DFT results

| formula | symmetry | case | theory | remark | result |
|---|---|---|---|---|---|
| 2H-WS2 (P63/mmc) with F on 1% of the S sites (3.7×10²⁰ cm⁻³) | - | bulk layered crystal, periodic array of neutral dopants, at the undoped r2SCAN+rVV10 lattice, site symmetry m, no spin-orbit coupling | TASK on r2SCAN+rVV10 geometries | not checked against measurements; another form is close in energy, and other methods may prefer it; one dopant per cell can't show mixed charge states | host-band free-carrier count per dopant 0.00 |
| amorphous InGaO_x (In/Ga = 1/2) | - | O atom (bonded to 1 In and 2 Ga; 3.16 Å from the defect) at interstitial H (charge +1; as a hydroxyl; nearest metals Ga at 2.4 Å, In at 2.6 Å, In at 2.7 Å, In at 2.9 Å and Ga at 3.1 Å) | LAK on r2SCAN geometries | such values missed their lab check; a learned potential made the glass | NQCC C_Q for ¹⁷O 3.29 MHz |
| Si0.5Ge0.5(100), with OH on each dimer's Si and H on its Ge, on alternate sides of the row | - | band of the O-H stretch of OH bonded to Si (4 modes per cell), 1.2 nm² supercell | r2SCAN+rVV10 | not checked against measurements; one random arrangement of the alloy | infrared intensity I_⊥ (per cell, field perpendicular to the surface plane) 70 km/mol |
| hexagonal TaN | P-6m2 | Sn at an interstitial site (Sn_i) | PBEsol on r2SCAN geometries | not checked against measurements; it pushes an atom of N off its site | heat of solution of Sn from bulk tin 14.71 eV |